Calculated properties

Sb4Se3Te3, sheet by DFT (PBE) → ionization potential 5.18 eV
Bi₂Se₂Te, 2D form by HSE06@PBE → ionization potential 6.15 eV
GaSe, 2D form, uniaxial ε = -0.5% along the shortest lattice translation by DFT (PBE) → ionization potential 5.81 eV
GeS, 2D form by WC → ionization potential 4.61 eV
SnPt₄Se₁₀, 2D form, strained +2% along both in-plane axes by DFT (PBEsol) → ionization potential 5.54 eV
CrGaS2Cl2, sheet, on the lattice of CrGaS2Br2 by PBEsol+U (remark: doubtful) → ionization potential 6.62 eV
MoO₂Br₂, 2D form, strained +1% along both in-plane axes by rSCAN → ionization potential 7.40 eV
PbZrBr₆, 2D form, strained -1.5% along both in-plane axes by r2SCAN meta-GGA → ionization potential 7.24 eV
CdGeI6, sheet by r2SCAN meta-GGA → ionization potential 6.45 eV
WS2, sheet by DFT (PBE) → ionization potential 5.71 eV
Sc₂Sb₂SeS₃Te₂, 2D form by HSE06 hybrid DFT (remark: doubtful) → ionization potential 6.48 eV
NbMo₂ReS₈, 2D form, strained +3% along both in-plane axes by DFT (PBEsol) → ionization potential 5.54 eV
ordered PbS₀.₅Se₀.₅, 2D form, in the unit cell of Sn₂SSe by HSE06@PBE (remark: doubtful: the k-points may have missed a band edge, or a crossing of bands) → ionization potential 4.35 eV
GaS, 2D form, uniaxially strained by +1.6% along a shortest lattice vector, transverse dimensions unchanged by DFT (PBEsol) → ionization potential 6.19 eV
ordered Hf₀.₅Zr₀.₅S₂, 2D form by SCAN → ionization potential 6.69 eV
MoTe2, sheet, +1% biaxial strain in its plane by DFT-LDA → ionization potential 5.15 eV
PbSe, sheet, +2.4% biaxial strain in its plane by HSEsol → ionization potential 5.22 eV
Hg3AsSe4I, sheet by DFT-LDA (remark: doubtful) → ionization potential 5.78 eV
HfSn₃S₇Se, 2D form, in the unit cell of TiSn₃S₇Se by DFT (PBE) → ionization potential 6.44 eV
MoSSe, 2D form by PBE0@PBE (remark: doubtful) → ionization potential 6.56 eV
WMo₂S₄TeSe, 2D form, strained +3% along both in-plane axes by PBE0@PBE (remark: doubtful) → ionization potential 5.75 eV
GeTe, 2D form by DFT (PBEsol) → ionization potential 4.07 eV
GeSb2S4, sheet, +1% biaxial strain in its plane by optB88-vdW (remark: doubtful) → ionization potential 5.26 eV
BiSbSeTe2, sheet, -3% uniaxial strain along a shortest lattice vector by r2SCAN meta-GGA → ionization potential 5.08 eV
ordered Ge₀.₅Sn₀.₅O, 2D form by HSE06@PBE → ionization potential 5.88 eV
ordered Mo₀.₂₅W₀.₇₅S₂, 2D form by LDA+SOC → ionization potential 5.83 eV
ZnCl2, sheet, on the lattice of NiCl2 by HSEsol → ionization potential 8.54 eV
GeBiSbTe₄, 2D form, in-plane uniaxial ε = +2%, ⊥ shortest lattice translation by DFT-LDA → ionization potential 5.23 eV
Sb4S3Se3, sheet by r2SCAN meta-GGA (remark: doubtful) → ionization potential 5.74 eV
Bi₂S₃, 2D form by DFT-LDA → ionization potential 6.45 eV
GeSe, 2D form, strained +3% along both in-plane axes by HSE06 hybrid DFT → ionization potential 5.24 eV
PbPS3, sheet, +4% biaxial strain in its plane by DFT (PBEsol) → ionization potential 6.18 eV